With RPBE, we obtain for Ni on Al's site in Al3Nb in I4/mmm (the 2b Al site, D022 structure) (remark: it's magnetic in only some functionals) a local magnetic moment of the Ni defect atom along the cell's of 0.00 μB.